TlF (space group No. 57)
functional: r2SCAN+rVV10
ε(0): 20.0